DFT results

Task: estimate the r2SCAN+rVV10 result for MoCl5 adsorbed on a full inhibitor layer of C6H6 (bound by C6H6 → C6H5* + ½ H2; 2.7 per nm²), less one molecule per cell, on bare W(110) (1.48 nm² cell).
Answer: shortest distance from the molecule's Cl to the surface's W 2.51 Å, shortest distance from the molecule's Mo to the surface's W 2.53 Å, height of the precursor's Mo above the undisturbed layer's top heavy atom -0.2 Å and net Bader charge of the adsorbed molecule -1.92 e